[r2SCAN+rVV10] rock-salt potassium bromide: magnetization M = 0.00 μB/atom
[DFT (r2SCAN)] Sr₄ZrTe₂O₁₂ (space group P1̄): magnetization M = 0.00 μB/atom
[r2SCAN+rVV10] Li4TiS4 (space group I222): magnetization M = 0.00 μB/atom
[DFT (r2SCAN)] YRe2 (space group P63/mmc): magnetization M = 0.00 μB/atom
[r2SCAN+rVV10] NiPdO₄ (space group P2₁/c): magnetization M = 0.00 μB/atom
[DFT (PBE)] RbBaPt4 (space group F-43m): magnetization M = 0.00 μB/atom
[r2SCAN+rVV10] SmAuSb₂ (space group P4/nmm) (remark: 4f moments left out): magnetization M = 0.00 μB/atom
[DFT (r2SCAN)] CaNdNi₂ (space group R3m) (remark: 4f moments left out; the magnetic order is undecided): magnetization M = 0.02 μB/atom
[r2SCAN+rVV10] half-Heusler YPdSb: magnetization M = 0.00 μB/atom
[r2SCAN+rVV10] sulvanite copper niobium selenide: magnetization M = 0.00 μB/atom
[r2SCAN+U] FeAsO4 (space group C2221): magnetization M = 0.00 μB/atom
[DFT (r2SCAN)] NaInI₂ (space group R3̄m): magnetization M = 0.00 μB/atom
[r2SCAN+rVV10] TiOCl2 (space group Imm2): magnetization M = 0.00 μB/atom
[hybrid DFT (HSE06)] Y₂PoO₂ (space group I4/mmm): magnetization M = 0.00 μB/atom
[DFT (r2SCAN)] Sr₃GaN₃ (space group P6₃/m): magnetization M = 0.00 μB/atom
[DFT (r2SCAN)] Tl₂CuRhCl₆ (space group R3): magnetization M = 0.00 μB/atom